Simulation summary

Within DFT (LDA), ReTe2Cl12 in P-1 (-2.4% uniaxial strain along [001]) is found to have a maximum local spin moment of 1.930 μ_B. CaS2C2O6H6 in R-3 (on the lattice of CaS2C2O6F6) was studied in PBEsol+D3(BJ) (remark: doubtful), where its orientationally averaged effective hole mass (harmonic average) equals 5.069 mₑ.